Computed values

V8Re (I4/mmm) by PBEsol -> bulk modulus 219 GPa
ZrSiC2 (P63mc) by PBEsol -> mean electron effective mass 0.45 m_e
ordered Sr3Si0.75Ge0.25O (Pm) by PBEsol -> volume 24.9 Å³/atom
Ca2LaTaO6 (R-3) by SOGGA -> bulk modulus 134 GPa